{"compound": "adsorbate-free Ru (0001) facet", "system": "Cl atom (in Cl2Si; bonded to Si, and to Ru of the surface) of reacted Si2Cl6 (split into ClSi (on Ru), 3 × Cl (on Ru) and Cl2Si (on Ru)), adsorbed at an areal density of 0.99/nm²", "method": "PBEsol ΔSCF on r2SCAN+rVV10 geometries", "remark": "its lab check passed, but had no case like this; other products may be lower", "Fermi-referenced Cl 2p3/2 XPS binding energy calibrated to a single measured peak [eV]": 199.08}